First-principles data

Within r²SCAN, AgInCl4 in I-4 (lattice fixed to that of NaInCl4) is found to have a mean distance to the closest neighbouring atom of 2.428 Å and a mean distance d<sub>avg</sub> of the 4 nearest atoms from the Ag site of 2.641 Å.
Within r²SCAN, ScCdNi<sub>4</sub> in F-43m, No. 216 (+2% uniaxial strain along [001], other dimensions held) is found to have a mean distance to the closest neighbouring atom of 2.542 Å, a smallest first-neighbour distance of nickel of 2.399 Å and a longest Ni–neighbour distance in the first coordination sphere of 2.442 Å.
Within PBEsol, ZnGe in P-1, No. 2 (on the lattice of AlGe) is found to have a mean distance to the closest neighbouring atom of 2.483 Å and a mean distance d<sub>avg</sub> of the 7 nearest atoms from the Zn site of 2.781 Å.
RbNaZnS<sub>2</sub> in C2/c, No. 15 (+1.8% shear strain between [010] and [100]) was studied in r²SCAN, where its mean distance to the closest neighbouring atom equals 2.620 Å, its smallest first-neighbour distance of sodium equals 2.705 Å and its longest Na–neighbour distance in the first coordination sphere equals 2.732 Å.
PtRh3 in Pmm2 (on the lattice of PtAu3) was studied in r²SCAN, where its mean distance to the closest neighbouring atom equals 2.822 Å and its mean distance d<sub>avg</sub> of the 12 nearest atoms from the Rh site equals 2.882 Å.
rhombohedral tungsten disulphide (+1.5% shear strain between [1-100] and [11-20]) was studied in rev-vdW-DF2, where its mean distance to the closest neighbouring atom equals 2.411 Å, its smallest first-neighbour distance of tungsten equals 2.411 Å and its longest W–neighbour distance in the first coordination sphere equals 2.423 Å.
BaAgO<sub>2</sub> in Cmcm, No. 63 (on the lattice of BaRhO2) was studied in r²SCAN, where its mean distance to the closest neighbouring atom equals 2.306 Å and its mean distance d<sub>avg</sub> of the 4 nearest atoms from the Ag site equals 2.170 Å.
Ca<sub>3</sub>Ti<sub>2</sub>O<sub>7</sub> in I4/mmm, No. 139 (on the lattice of Sr3Ti2O7) was studied in HSE06, where its mean distance to the closest neighbouring atom equals 2.100 Å and its average distance from the Ca site to its first coordination shell equals 2.710 Å.